DFT results

When AuCd (11-20) in #166 (slab thickness = 9.0 Å) is calculated with optB88-vdW, the density of states within about 0.2 eV of the Fermi level is 0.347 states/eV per atom.